First-principles data

When ZrMg2S4 [C2/m] is calculated with DFT (r2SCAN), the calculated Eg is 1.59 eV.
When Mo2Ti3 [R-3m] (ε_biax = -1% in the (0001) plane) is calculated with DFT (r2SCAN), the calculated Eg is 0.00 eV.
When ordered In2S0.5Se0.5 [C2/m] is calculated with LDA (VWN), the calculated Eg is 0.00 eV.
When ordered Sr0.5Ca0.5I2 [P2/m] (ε_biax = -2% in the (100) plane) is calculated with HISS+SOC, the calculated Eg is 4.73 eV.
When orthorhombic perovskite AlScO3 is calculated with hybrid DFT (HSE06), the calculated Eg is 6.61 eV.
We ran DFT-PBEsol on VCr3 [Fm-3m] and found that its calculated Eg is 0.00 eV.
When Cd2SiTe4 [I-42m] (on the lattice of Mg2SiTe4) is calculated with hybrid DFT (HSE06), the calculated Eg is 2.21 eV.
When rock-salt CaO [Fm-3m] is calculated with TPSSh, the calculated Eg is 4.70 eV. In the lab, CaO (Fm-3m) shows a band gap of 6.9 eV (direct, from optical data).
When Sc2AsSe [P4/mmm] is calculated with HSEsol, the calculated Eg is 0.00 eV.
When ordered Lu2CS0.5Se0.5 [P-6m2] is calculated with HSE12 (remark: doubtful), the calculated Eg is 0.66 eV.
When AuPt4 [I4/m] is calculated with SCAN, the calculated Eg is 0.00 eV.
We ran DFT (LDA) on NiLaSr2 [P4mm] (at the lattice parameters of Ca2LaNi) and found that its calculated Eg is 0.00 eV.
We ran DFT (LDA) on 3R-CuLaO2 and found that its calculated Eg is 2.40 eV.
We ran DFT-PBEsol on ordered Mg2RhSn0.5Ge0.5 [P-6m2] and found that its calculated Eg is 0.00 eV.
When Ag2Si [P4/nmm] is calculated with DFT (LDA), the calculated Eg is 0.00 eV.
When CuAlO2 [Pna21] is calculated with hybrid DFT (HSE06), the calculated Eg is 1.92 eV.
We ran hybrid DFT (HSE06) on La2MgSiO6 [R-3] and found that its calculated Eg is 5.41 eV.
We ran optB88-vdW on CaLaAuNi [Amm2] (on the lattice of CaLaIrNi) and found that its calculated Eg is 0.00 eV.
We ran hybrid DFT (HSE06) on cubic FeBaO3 [Pm-3m] (ε_biax = -1.2% in the (111) plane) and found that its calculated Eg is 0.00 eV.
We ran LDA (VWN)+SOC on SnCu2Ca [R-3m] (at the lattice parameters of CaPd2Sn) and found that its calculated Eg is 0.00 eV.
When ZnMg5O6 [P-3m1] is calculated with DSH, the calculated Eg is 7.01 eV.
When Sn3SrTe3Se [Amm2] is calculated with LAK, the calculated Eg is 0.33 eV.
When NbZrC2 [R3m] is calculated with MS2, the calculated Eg is 0.00 eV.
We ran rSCAN on RhNb3 [Fm-3m] and found that its calculated Eg is 0.00 eV. When RhNb3 (A15, Pm-3n) is measured, the band gap is 0 eV (a metal, no gap).
When Sn3TiS4Se4 [P3m1] is calculated with DD-r2SCANH, the calculated Eg is 0.96 eV.
When BaPdZnAs2 [I-4m2] is calculated with hybrid DFT (HSE06), the calculated Eg is 0.00 eV.
When ordered TiPtGe0.5Si0.5 [R3m] is calculated with DFT (LDA), the calculated Eg is 0.89 eV.
When CaCd2Zn2Te5 [R3m] (-0.75% uniaxial strain along [0001]) is calculated with RS-DDH, the calculated Eg is 1.62 eV.
We ran DFT (LDA) on TaLi3S4 [P-43m] and found that its calculated Eg is 3.06 eV.
When B3PAsSb [P3m1] (ε_biax = -1.5% in the (0001) plane) is calculated with DFT-PBEsol, the calculated Eg is 0.26 eV.
When InLaO3 [P21/m] is calculated with hybrid DFT (HSE06), the calculated Eg is 3.83 eV.
We ran DFT-PBEsol on W5V3 [Im-3m] (ε_biax = +0.75% in the (110) plane) and found that its calculated Eg is 0.00 eV.